DFT results

Compound; Symmetry; System; Functional; Remark; Result
the product complex of the gas-phase protolysis Cu(iPr-amd) + CH3CH(CH3)OH → Cu(CH3CH(CH3)O) + HiPr-amd; -; "singlet; HiPr-amd: N,N'-diisopropylacetamidine, iPr-amd: N,N'-diisopropylacetamidinate"; ωB97X-D3(BJ); -; "ΔS with respect to the free reactants at 298 K and 1 bar -180.5 J/(mol K); total Hirshfeld charge of the reactant 1 fragment 0.37 e"
amorphous In-Ga-Zn oxide (In:Ga:Zn = 2:3:1); -; Ga atom (bonded to 4 O at 1.83 to 1.88 Å) (the 2nd highest in coupling of 5 such), defect-free, quenched sample 3; r2SCAN; "such values missed their lab check; a learned potential made the glass"; "quadrupole interaction constant C_Q of the ⁷¹Ga nucleus 14.4 MHz; asymmetry parameter of the nuclear quadrupole interaction 0.15"
freestanding (101)-oriented tetragonal ZrO₂ (P42/nmc) thin film with a thickness of 6 cation layers; -; Miller indices referred to the 3.6 × 3.6 × 5.2 Å cell, unpassivated, 1 Y_Zr + 1 H_i per 45 Å² surface cell, dopants in the outermost cation layer; r²SCAN+rVV10; not checked against measurements; "doping energy with bixbyite Y₂O₃ and H₂O as reservoirs and monoclinic ZrO₂ as product phase -1.860 eV per Y; doping-induced shift of the dopant-side vacuum level relative to the far-side vacuum level -1.27 eV"
amorphous indium-zinc oxide (1:5 In:Zn); -; "O atom (bonded to 3 In and 1 Zn; 3.41 Å from the defect) at an O vacancy (charge +2; the missing O was bonded to 1 In and 3 Zn; nearest metals Zn at 2.4 Å, Zn at 2.5 Å, Zn at 2.7 Å, Zn at 3.1 Å and In at 3.1 Å)"; r2SCAN; "not checked against measurements; a learned potential made the glass; includes a lasting rearrangement of the glass; without the cell's charged background, about 0.2 eV higher per unit of positive charge; with the core hole its sign may differ"; "initial-state O 1s core-level shift (CLS) from the mean O binding energy in the defect-free film 0.08 eV; O 1s BE shift (initial state only, same atom, defective minus pristine) 0.19 eV"
one Ne atom on free-standing graphene with a single C vacancy; -; -; rev-vdW-DF2 on r²SCAN+rVV10 geometries; r2SCAN+rVV10 missed its lab check on the few such cases measured; physisorption energy (negative if bound) -0.035 eV
SiO₂/Si(110) interface with a nearby oxygen vacancy; -; a-SiO₂ side, 3.4 Å from interface 2, site with 2 Si nearest neighbors; r2SCAN; "one site in one model; a metastable level in HSE06; the carrier is trapped on other atoms nearby; its rebonding leaves an atom further out short of a bond; the same calculation in HSE06 missed its lab check"; ε(+2/+1) − E_VBM, Si 0.19 eV
w-aluminium nitride; -; gallium at the aluminum position next to a vacant nitrogen site, charge +2, spin 1/2, about Cs symmetry, nucleus: Al with 3 N at 1.82 Å, 3.63 Å from the atom with the most spin; HSE06; -; "e²qQ/h of ²⁷Al 28.2 MHz; nuclear quadrupole coupling asymmetry η 0.01; Voronoi spin population of the atom 0.065 electrons; atomic s spin population ρs (PAW sphere) -0.001 electrons; p-projected spin magnetization within the atom's PAW sphere 0.003 electrons; d-orbital spin population in the atom's PAW sphere 0.003 electrons"
zincblende gallium(III) antimonide; No. 216; gallium monovacancy (V_Ga), net charge -3 e; PBEsol; "from a small supercell, whose images affect the defect strongly; a lower structure may have been missed; this charge state may not be the stable one"; distance from the vacancy site to its 4 nearest Sb neighbors 2.27 angstrom
TS of the protolysis IrF₆(g) + CH₃C(O)OH(g) → Ir(CH₃C(O)O)F₅(g) + HF(g); -; quartet path; ωB97X-D3(BJ); -; "r_H–F (forming bond) 0.95 angstrom; Mayer bond order of the forming H-F bond 0.90"
a single Nb adatom at a close-packed step of Mo(110); -; -; transition-state theory on PBEsol with r²SCAN+rVV10's prefactor; the same calculation in r2SCAN+rVV10 missed its lab check on barriers; "per-path rate constant for adatom hopping on the terrace at 25 °C 9700 s⁻¹; per-path rate constant for adatom hopping on the terrace at 100 °C 440000 s⁻¹; per-path rate constant for adatom hopping on the terrace at 250 °C 3.5e+07 s⁻¹; per-path rate constant for adatom hopping on the terrace at 400 °C 3.9e+08 s⁻¹"
CCHCC adsorbed on the Si-terminated HfSi(210) surface (b < c < a); -; -; rev-vdW-DF2; -; "nearest-neighbour C_ads–Si_surf distance 1.93 angstrom; nearest-neighbour C_ads–Hf_surf distance 2.17 angstrom; max. C-C bond length (adsorbate) 1.47 angstrom; C–H bond length in the adsorbate 1.10 angstrom"
bare hexagonal La2O3(0001); -; ordered monolayer of the amine C12H27N (R-NH2 → RNH2*, R = dodecyl); optB88-vdW on rev-vdW-DF2 geometries; this kind of calculation missed its lab check; energetically most favorable coverage on a per-molecule basis (out of 2.99, 3.74 and 4.99) 3.74 molecules/nm²